Al3Ni2 (No. 166), (10-11) slab, film 9.5 angstroms in thickness / AM05 / DOS within ~0.2 eV of EF: 0.593 states/eV per atom
CN2NbTi2 (No. 71), (001) slab, film 9.1 angstroms in thickness / PBEsol / DOS within ~0.2 eV of EF: 0.470 states/eV per atom
CoPtGeSi (P21), (100) surface, 14.4 Å film / optB86b-vdW / DOS within ~0.2 eV of EF: 0.569 states/eV per atom
MgDy (Pm-3m), (110) surface, 5.3 Å film / PBEsol / DOS within ~0.2 eV of EF: 3.433 states/eV per atom / spin polarization near EF: -67.19 % / maximum atom-resolved spin moment: 4.518 Bohr magnetons
ReSTe (R3m), sheet, 1 layer / r²SCAN+rVV10 / DOS within ~0.2 eV of EF: 0.864 states/eV per atom
PtAl (P4/mmm), (101) surface, 12.8 Å film / PBEsol / DOS within ~0.2 eV of EF: 0.279 states/eV per atom
ordered RhGe0.5Si0.5 (No. 31) / PBE / DOS within ~0.2 eV of EF: 0.396 states/eV per atom
TiNbCu2 (P2/m), (100) surface, 9.6 Å film / PBEsol / DOS within ~0.2 eV of EF: 1.091 states/eV per atom
PtInGa (F-43m) / revPBE / DOS within ~0.2 eV of EF: 0.376 states/eV per atom / Fermi velocity averaged over the Fermi surface: 11.08 10⁵ m/s
HfNi2Si2 (No. 139), (100) slab, film 5.6 angstroms in thickness / PBE / DOS within ~0.2 eV of EF: 0.744 states/eV per atom
HgLiTe (No. 62), (100) slab, film 15.7 angstroms in thickness / PBE (remark: doubtful: the cells may differ in a second way, such as a distortion that only some of them made, so their differences needn't come from the stated change) / DOS within ~0.2 eV of EF: 0.266 states/eV per atom
fluorite-type cobalt disilicide (No. 225), (111) slab, film 12.4 angstroms in thickness / rVV10 / DOS within ~0.2 eV of EF: 0.536 states/eV per atom
hcp gold (No. 194), (0001) slab, film 12.2 angstroms in thickness / revPBE+D3(BJ) / DOS within ~0.2 eV of EF: 0.312 states/eV per atom
Ba4BiSb (I4mm), (100) surface, 10.7 Å film / PBE / DOS within ~0.2 eV of EF: 0.657 states/eV per atom
Bi2Te3-type indium(III) telluride (No. 166), (11-20) slab, film 6.4 angstroms in thickness / PBEsol / DOS within ~0.2 eV of EF: 0.346 states/eV per atom
Ni (Fm-3m), (111) surface, 9.9 Å film / PBEsol / DOS within ~0.2 eV of EF: 1.666 states/eV per atom / spin polarization near EF: -80.57 % / maximum atom-resolved spin moment: 0.681 Bohr magnetons
W2GeSi3 (Amm2), (010) surface, 9.2 Å film / PBEsol (remark: doubtful) / DOS within ~0.2 eV of EF: 0.507 states/eV per atom
BaMoS3 (No. 194), (10-10) slab, film 11.5 angstroms in thickness / PBEsol / DOS within ~0.2 eV of EF: 0.476 states/eV per atom / spin polarization near EF: 70.87 % / maximum atom-resolved spin moment: 0.833 Bohr magnetons
NiH, (001) film, about 7 Å thick / PBE (remark: doubtful) / DOS within ~0.2 eV of EF: 0.543 states/eV per atom
Ag2Al2Cu, (001) film, ~9 Å slab cut parallel to {110} of the tetragonal parent structure, with Pt occupying the outermost Ag sites / PBEsol / DOS within ~0.2 eV of EF: 0.410 states/eV per atom
ordered Ta0.5Nb0.5As0.5P0.5 (No. 44) / PBE / DOS within ~0.2 eV of EF: 0.161 states/eV per atom
silver, (10-10) film, t ≈ 10 Å, outermost Ag atoms replaced with Cu / PW91 / DOS within ~0.2 eV of EF: 0.289 states/eV per atom
ReFe3, (0001) film, about 10 Å thick ({0001} on the underlying hexagonal axes) / PBEsol (remark: doubtful) / DOS within ~0.2 eV of EF: 1.305 states/eV per atom
zinc-blende tantalum carbide / PBEsol / DOS within ~0.2 eV of EF: 0.360 states/eV per atom / Fermi velocity averaged over the Fermi surface: 6.948 10⁵ m/s